First-principles data

* B2 ScAg: HSE06+D3 lattice constant a 3.362 Å [expt.: a = 3.412 Å (CsCl type, 298 K)]